PBEsol gives a ZrHf2C3(010) slab [Immm] (9.3 Å slab) a work function of 4.07 eV.